Calculated properties

We ran optB88-vdW on rev-vdW-DF2 geometries on an ordered monolayer of the phosphonic acid C4H11O3P (R-PO(OH)2 → RPO3* + H2, R = butyl) on pristine Co(0001) (1-molecule cell, 3.81 molecules/nm²) (remark: this kind of calculation missed its lab check; such changes were mostly too negative; noisy by about 0.05 eV) and found that its work function change upon coating is -0.78 eV.